First-principles data

[TPSS] Al2 As2 Ga2 P1 Sb1 (Aem2) (remark: doubtful: it includes the strain energy of another functional's geometry): energy relative to the ordered Fmm2 structure = 9.797 meV per atom